Q: What does r²SCAN give for zinc blende GaN with Ca on 4.17% of the cation sites and Nb on 2.08% of the cation sites (stress-free, one quasi-random Ga45Ca2NbN48 cell) (remark: the same calculation in HSE06 missed its lab check)?
A: The calculated bandgap (counting any defect levels) is 1.6 eV.

Q: What does r²SCAN+rVV10 give for the 180° ferroelectric domain wall parallel to (100) in the polar orthorhombic (Pca2_1) phase of HfO2 (with the tetragonal pattern reversed and the polar layers in register, strained across the polar axis by 0% along a and +3% along b) (remark: not checked against measurements)?
A: The calculated bandgap (of a single domain, on the supercell's k-mesh) is 4.9 eV, the calculated bandgap (with the walls, on the supercell's k-mesh) is 4.9 eV, the VBM shift relative to a single domain is -0.03 eV and the ΔE_CBM (vs. single domain) is -0.05 eV.

Task: estimate the HSE06 on r²SCAN+rVV10 geometries result for polar orthorhombic (Pca21) Hf0.5Zr0.5O2 with Ge on 3.12% of the cation sites and uncompensated vacancies on 1.56% of the O sites (stress-free, one quasi-random Zr16Hf15GeO63 cell, uniform polarization reversal through the tetragonal structure).
Answer: calculated bandgap (at the transition state) 4.0 eV

Task: estimate the HSE06 on r²SCAN+rVV10 geometries result for monoclinic (P21/c) ZrO2 with Mg on 6.25% of the cation sites and compensating vacancies on 3.12% of the O sites (clamped to the polar phase's (001) plane at -2% biaxial strain, in its own lowest orientation, one quasi-random Zr30Mg2O62 cell) (remark: not checked against measurements).
Answer: calculated bandgap (counting any defect levels) 5.3 eV

Task: estimate the HSE06 on r²SCAN+rVV10 geometries result for a van der Waals stack of 3 GaS monolayers in AbbA-BccB-CaaC registry (site order: bottom to top, uppercase = anion) (remark: not checked against measurements).
Answer: calculated bandgap 2.7 eV

Q: What does r²SCAN+rVV10 give for (Dy, F) co-doped anatase TiO2 (1 Dy_Ti + 1 F_O in 8 f.u.) (stress-free Cm structure, most stable atomic arrangement found) (remark: not checked against measurements; the anatase cell is probably only metastable; 4f levels left out)?
A: The calculated bandgap is 2.5 eV.

Task: estimate the r²SCAN result for polar orthorhombic HfO2 (No. 29) with 9.38% of the anions replaced by N and 4.69% of the O sites vacant to balance charge (Hf32O55N6 supercell, zero stress) (remark: not checked against measurements).
Answer: calculated bandgap (counting any defect levels) 3.9 eV

Q: What does r²SCAN give for La-doped layered hexagonal Al0.67Sc0.33N (16.7% of cation sites, layers held flat) (wz (0001) in-plane lattice, ε∥ = 0%, 1 SQS, Al24Sc16La8N48) (remark: the same calculation in HSE06 missed its lab check)?
A: The calculated bandgap (counting any defect levels) is 1.6 eV.

Q: What does HSE06 on r²SCAN+rVV10 geometries give for anatase TiO2 with 1 Ti replaced by Sn in a supercell of 8 formula units (epitaxial (101) film at -2% misfit strain, monoclinic Cm) (remark: not checked against measurements)?
A: The calculated bandgap is 3.8 eV.

Q: What does HSE06 on r²SCAN+rVV10 geometries give for LaAlO3 (perovskite) ((110)-oriented film under +2% biaxial strain, space group C2/c) (remark: not checked against measurements)?
A: The calculated bandgap is 5.1 eV.

Q: What does HSE06 on r²SCAN+rVV10 geometries give for wurtzite AlN doped with Si (12.5% of cation sites), charge-compensated by cation vacancies (4.17% of cation sites) (fully relaxed, one Al40Si6N48 SQS, uniform switching through the layered hexagonal (P6_3/mmc) structure)?
A: The calculated bandgap (at the transition state) is 4.5 eV.

Q: What does DFT-LDA give for Hf0.5Zr0.5O2 with the monoclinic P21/c structure, Ca acceptors on 3.12% of the cation sublattice, O-site vacancies (1.56%) providing charge compensation (film constrained in plane to the (111) net of the polar phase, biaxially strained by +3%, own lowest-energy orientation, alloy modeled by one Zr16Hf15CaO63 SQS) (remark: not checked against measurements)?
A: The calculated bandgap (counting any defect levels) is 3.5 eV.

Task: estimate the HSE result for La-doped wurtzite Ga0.75Sc0.25N with La on 4.17% of cation sites (unstressed, disorder represented by a single Ga34Sc12La2N48 quasirandom cell) (remark: this method missed its lab check).
Answer: calculated bandgap (counting any defect levels) 3.4 eV

Task: estimate the r²SCAN result for wz-Al0.67Sc0.33N with O impurities on 12.5% of anion lattice sites, compensated by vacancies on 4.17% of cation lattice sites (unstressed, disorder represented by a single Al30Sc16N42O6 quasirandom cell) (remark: the same calculation in HSE06 missed its lab check).
Answer: calculated bandgap (counting any defect levels) 3.6 eV

Task: estimate the HSE06 on r²SCAN+rVV10 geometries result for tetragonal (P42/nmc) HfO2 with Mg on 3.12% of the cation sites and compensating vacancies on 1.56% of the O sites (stress-free, one quasi-random Hf31MgO63 cell) (remark: not checked against measurements).
Answer: calculated bandgap (counting any defect levels) 6.0 eV

Task: estimate the r²SCAN result for wurtzite AlN with Mg on 12.5% of the cation sites and Ge on 12.5% of the cation sites (stress-free, one quasi-random Al36Mg6Ge6N48 cell) (remark: the same calculation in HSE06 missed its lab check).
Answer: calculated bandgap (counting any defect levels) 2.8 eV

Task: estimate the HSE06 on r²SCAN+rVV10 geometries result for Hf0.5Zr0.5O2 in the antipolar Pbca structure with a cation-site Ce doping level of 6.25% (film constrained in plane to the (111) net of the polar phase, biaxially strained by -2%, own lowest-energy orientation, alloy modeled by one Hf15Zr15Ce2O64 SQS) (remark: not checked against measurements).
Answer: calculated bandgap (counting any defect levels) 4.3 eV

Q: What does r²SCAN give for rock salt Ga0.75Sc0.25N with Lu on 12.5% of the cation sites (stress-free, one quasi-random Ga30Sc12Lu6N48 cell) (remark: the same calculation in HSE06 missed its lab check)?
A: The calculated bandgap (counting any defect levels) is 1.9 eV.

Task: estimate the r²SCAN+rVV10 result for the 180° domain wall on (010) in polar orthorhombic (Pca21) ZrO2 (with the tetragonal pattern kept and the polar layers shifted by half a cell, strained across the polar axis by +1.5% along a and 0% along b) (remark: not checked against measurements).
Answer: calculated bandgap (of a single domain, on the supercell's k-mesh) 4.4 eV, calculated bandgap (with the walls, on the supercell's k-mesh) 4.4 eV, VBM shift relative to a single domain 0.03 eV and ΔE_CBM (vs. single domain) 0.02 eV

Task: estimate the HSE result for ZrO2 in the tetragonal P42/nmc structure with Gd replacing 18.8% of the cations, charge-balanced by vacancies on 4.69% of the O sites (unstressed, disorder represented by a single Zr26Gd6O61 quasirandom cell) (remark: not checked against measurements; the tetragonal cell is distorted, and is tetragonal only on average; nearer to cubic than to tetragonal; 4f levels left out).
Answer: calculated bandgap (counting any defect levels) 5.4 eV

Task: estimate the HSE06 on r²SCAN+rVV10 geometries result for Y-doped layered hexagonal AlN (41.7% of cation sites, layers held flat) (unstressed, disorder represented by a single Al28Y20N48 quasirandom cell) (remark: this method missed its lab check).
Answer: calculated bandgap (counting any defect levels) 2.4 eV

Task: estimate the DD-PBE0 on r²SCAN+rVV10 geometries result for BaZrO3 (perovskite) (Imma-symmetry film with -2% equibiaxial strain in the (110) plane) (remark: not checked against measurements).
Answer: calculated bandgap 5.1 eV

Task: estimate the r²SCAN result for HfO2 in the tetragonal P42/nmc structure with Ca replacing 3.12% of the cations, charge-balanced by vacancies on 1.56% of the O sites (film constrained in plane to the (001) net of the polar phase, biaxially strained by -2%, own lowest-energy orientation, alloy modeled by one Hf31CaO63 SQS) (remark: not checked against measurements).
Answer: calculated bandgap (counting any defect levels) 4.7 eV

Task: estimate the r²SCAN result for HfO2 in the tetragonal P42/nmc structure with La replacing 6.25% of the cations, charge-balanced by vacancies on 1.56% of the O sites (film constrained in plane to the (111) net of the polar phase, biaxially strained by -3%, own lowest-energy orientation, alloy modeled by one Hf30La2O63 SQS) (remark: not checked against measurements; the tetragonal cell is distorted, and is tetragonal only on average).
Answer: calculated bandgap (counting any defect levels) 4.8 eV

Q: What does HSE06 on r²SCAN+rVV10 geometries give for La,Si-codoped t-Hf0.5Zr0.5O2 (P42/nmc) with 6.25% La and 3.12% Si on the cation sublattice and 1.56% of O sites vacant for charge compensation (unstressed, disorder represented by a single Zr15Hf14La2SiO63 quasirandom cell) (remark: not checked against measurements)?
A: The calculated bandgap (counting any defect levels) is 5.8 eV.

Q: What does GGA-PBEsol give for SrHfO3 (perovskite) ((001)-oriented film under -1% biaxial strain, space group P21/m) (remark: not checked against measurements)?
A: The calculated bandgap is 4.2 eV.

Task: estimate the HSE06 on r²SCAN+rVV10 geometries result for wurtzite Al0.67Sc0.33N doped with Be on 12.5% of cation sites and charge-compensated by vacancies on 4.17% of the N sites (fully relaxed, one Al26Sc16Be6N46 SQS, uniform switching through the layered hexagonal (P6_3/mmc) structure).
Answer: calculated bandgap (at the transition state) 1.6 eV

Task: estimate the HSE06 on r²SCAN+rVV10 geometries result for the (21-30)-oriented 180° domain wall in InN with the wurtzite structure (an IDB* broken by a kink at every 2.5 cells, which steps forward by shifting these kinks along, with both directions across the polar axis strained by +4%) (remark: not checked against measurements; small changes of the gap are unreliable).
Answer: calculated bandgap (of a single domain, on the supercell's k-mesh) 0.5 eV, calculated bandgap (with the walls, on the supercell's k-mesh) 0.5 eV, VBM shift relative to a single domain 0.00 eV and ΔE_CBM (vs. single domain) 0.01 eV

Task: estimate the HSE06 on r²SCAN+rVV10 geometries result for wurtzite Al0.67Sc0.33N doped with Zn on 6.25% of cation sites and charge-compensated by vacancies on 2.08% of the N sites (no applied stress, one quasirandom Al29Sc16Zn3N47 supercell, lowest-energy route found for polarity inversion of 48 f.u., path unconstrained).
Answer: calculated bandgap (at the transition state) 2.5 eV

Q: What does r²SCAN+rVV10 give for wurtzite AlN co-doped with Ca (16.7% of cation sites) and Sn (16.7% of cation sites) (unstressed, disorder represented by a single Al32Ca8Sn8N48 quasirandom cell) (remark: the same calculation in HSE06 missed its lab check)?
A: The calculated bandgap (counting any defect levels) is 1.4 eV.

Q: What does HSE give for Ga-doped wurtzite Al0.83Sc0.17N with Ga on 8.33% of cation sites (unstressed, disorder represented by a single Al36Sc8Ga4N48 quasirandom cell) (remark: this method missed its lab check)?
A: The calculated bandgap (counting any defect levels) is 5.1 eV.

Q: What does HSE06 on r²SCAN+rVV10 geometries give for a 5-layer stack of H-MoTe2 in AbA BcB AbA BcB AbA stacking (site order: bottom to top, uppercase = anion) (remark: not checked against measurements)?
A: The calculated bandgap is 1.3 eV.